With PBEsol on HSE06 geometries, we obtain for the model's only Al atom bonded to six O in the amorphous Al2O3 in a stack of Al2O3 on In0.5Ga0.5As(110) (remark: atoms' shifts narrowly missed their lab check; one small model of the interface; the alloy is an ordered stand-in; the frozen core made Al's shifts 12% off in test molecules) an initial-state XPS shift of the Al 2p line relative to its mean position within the amorphous Al2O3 of 0.26 eV.